Simulation summary

harmonic transition-state theory on r2SCAN+rVV10//rev-vdW-DF2 run on CH2CHCH(a) → CHCHCH(a) + H(a) on the Si-terminated (10-12) face of TaSi2 (remark: the same calculation in rev-vdW-DF2 missed its lab check on barriers) finished: log10 kf(200 °C) in s⁻¹ = 6.3, log10 kf(300 °C) in s⁻¹ = 7.4, log10 kf(400 °C) in s⁻¹ = 8.2, log₁₀(k_−1/s⁻¹), reverse step, per site with θ = 1 for each reacting adsorbate, T = 300 °C = 2.8
ωB97M-V//ωB97X-D3(BJ) run on gaseous Ti(SiCl3)Cl3, name: trichloro(trichlorosilyl)titanium (remark: not checked against measurements) finished: vertical ionization potential = 9.91 eV, adiabatic ionization energy (rearranged cation) = 7.40 eV, vertical EA = 2.73 eV, electron affinity E(optimized neutral) − E(optimized anion) = 3.43 eV, first VDE of the corresponding monoanion = 3.87 eV
LAK on r2SCAN geometries run on gallium zinc oxide (amorphous, 1 Ga per 1 Zn), Zn atom (bonded to 3 O; to 4 O without the defect; 2.84 Å from the defect) at interstitial H (charge -1; as a hydroxyl; nearest metals Ga at 2.5 Å, Ga at 2.5 Å, Zn at 2.5 Å, Zn at 2.6 Å and Zn at 2.8 Å) (remark: such values missed their lab check; a learned potential made the glass; metals trap two of the electrons, and in HSE06 such forms are almost never as stable as charge +1) finished: electric quadrupole interaction constant C_Q(⁶⁷Zn) = 33.9 MHz
r2SCAN run on In_i in amorphous SiO2, charge state +1, averaged over the lowest-energy site in each cell (remark: this method missed its lab check; a learned potential made the glass) finished: first-neighbour distance of the In atom = 2.76 Å
PBE0-D3(BJ)/SMD//B3LYP-D4 with no outer waters and a literature proton hydration energy run on the aqueous equilibrium [TaO(OH)3(H2O)2] + H3P2O7⁻ + H⁺ ⇌ [Ta(H2P2O7)(OH)3(H2O)] + 2 H2O, ligand, in any protonation state: pyrophosphate (remark: not checked against measurements, and ωB97M-V/SMD's mean absolute error on binding constants is 8.1 log units) finished: decimal logarithm of the equilibrium constant K at 25 °C = 17.5
r2SCAN+rVV10 run on α-cristobalite SiO2(101) with 4.9 single silanols per nm², N atom (in a molecule with no bond to the surface; bonded to 2 C; accepting an H bond from O) of intact adsorbed 1,2,4-triazole, coverage 0.61 per nm² finished: shortest N–C bond length = 1.33 Å, largest bond length d(N–C) = 1.36 Å, H···A hydrogen-bond length (accepted from O) = 1.77 Å, height along the surface normal, measured from the adsorbate-free slab's topmost heavy atom = 1.4 Å
optB88-vdW//r2SCAN+rVV10 run on bare Ru(0001), HfCl4 adsorbed on a full inhibitor layer of benzotriazole (bound by benzotriazole → C6H5N3*; 1.9 per nm²), 1.57 nm² cell (remark: not checked against measurements) finished: E_ads of the molecule (negative = bound) = -2.30 eV
RPBE run on Ge, H at an interstitial site paired with a substitutional B dopant (H_i–B_Ge), experimental lattice constants, q = 0, C_3v point group finished: B-H bond distance at the defect in the 64-site cell with one k-point = 1.284 Å